Computed values

We ran rev-vdW-DF2 on interstitial vanadium inside the layer in free-standing monolayer 2H-WS2 (remark: the same atoms are lower as another defect; not checked against measurements) and found that its binding energy of the free neutral atom to the sheet (positive if bound) is 1.14 eV.
When an adatom of Cu on free-standing monolayer 2H-MoS2 is calculated with rev-vdW-DF2 (remark: not checked against measurements), the binding energy of the free neutral atom to the sheet (positive if bound) is 1.41 eV.
We ran HSE on Bi adsorbed on free-standing single-layer 2H-WSe2 (remark: lacks dispersion, which matters here; not checked against measurements) and found that its binding energy of the free neutral atom to the sheet (positive if bound) is 0.05 eV.
We ran rev-vdW-DF2 on interstitial S inside the layer in free-standing monolayer GaS (remark: its spin or shape changed in this method; not checked against measurements) and found that its binding energy of the free neutral atom to the sheet (positive if bound) is 2.86 eV.
We ran rev-vdW-DF2 on an intralayer Ni interstitial in free-standing monolayer GaSe (remark: not checked against measurements) and found that its binding energy of the free neutral atom to the sheet (positive if bound) is 4.04 eV.
When the in-layer Ti interstitial defect in free-standing ML 2H-MoSe2 is calculated with rev-vdW-DF2 (remark: the same atoms are lower as another defect; not checked against measurements), the binding energy of the free neutral atom to the sheet (positive if bound) is 2.87 eV.
We ran r2SCAN+rVV10 on Co adatom on free-standing phosphorene (remark: the same atoms are lower as another defect; not checked against measurements) and found that its binding energy of the free neutral atom to the sheet (positive if bound) is 3.23 eV.
We ran rev-vdW-DF2 on Se adsorbed on free-standing single-layer 2H-MoTe2 (remark: not checked against measurements) and found that its binding energy of the free neutral atom to the sheet (positive if bound) is 1.85 eV.
When Co adatom on free-standing monolayer h-BN is calculated with HSE (remark: not checked against measurements), the binding energy of the free neutral atom to the sheet (positive if bound) is -0.03 eV.
When adsorbed O atom (O_ad) on free-standing monolayer 1T-SnSe2 is calculated with HSE (remark: the same atoms are lower as another defect; not checked against measurements), the binding energy of the free neutral atom to the sheet (positive if bound) is 3.23 eV.
When adsorbed Pt atom (Pt_ad) on free-standing monolayer 1T-PtSe2 is calculated with rev-vdW-DF2 (remark: not checked against measurements), the binding energy of the free neutral atom to the sheet (positive if bound) is 3.59 eV.
We ran r2SCAN+rVV10 on an adatom of Na on free-standing monolayer 1T-HfS2 (remark: depends on the cell's size; not checked against measurements) and found that its binding energy of the free neutral atom to the sheet (positive if bound) is 2.46 eV.
When a single Ti atom adsorbed on the Se side of free-standing 2H Janus MoSSe monolayer is calculated with r2SCAN+rVV10 (remark: the same atoms are lower as another defect; not checked against measurements), the binding energy of the free neutral atom to the sheet (positive if bound) is 1.84 eV.
We ran HSE on an intralayer In interstitial in free-standing monolayer InSe (remark: the same atoms are lower as another defect; not checked against measurements) and found that its binding energy of the free neutral atom to the sheet (positive if bound) is -0.44 eV.
We ran r2SCAN+rVV10 on adsorbed O atom (O_ad) on free-standing monolayer 1T-SnS2 (remark: the same atoms are lower as another defect; not checked against measurements) and found that its binding energy of the free neutral atom to the sheet (positive if bound) is 3.59 eV.